With RPBE//r²SCAN+rVV10, we obtain for the etch step (*O)SiF3 + HCl(g) → *OH + SiClF3(g) (HCl breaking the last Si-O back bond; once the site has reacted with 3 HF) on α-quartz SiO2(0001), fully dehydroxylated, Si–O–Si bridged (lateral cell size: 1.44 nm²) (remark: r2SCAN+rVV10 missed its lab check on barriers) an activation barrier relative to the adsorbed reactants of 1.45 eV, a ΔE‡ measured from the separated reactants of 1.51 eV, an Ea,rev (from adsorbed products) of 1.46 eV and an effective barrier (largest energy rise from an earlier to a later state along the pathway, including desorption) of 1.51 eV.